Simulation summary

Crystal	Symmetry	Functional	Result
In5 Lu6 O18 Sb1	P1	r²SCANh	calculated minimum direct energy gap 2.11 eV; ρ 8.40 g/cm³
ordered K₁.₅Na₀.₅FeO₄	P-3m1	r²SCAN+U	magnetic moment per atom 0.00 μB per atom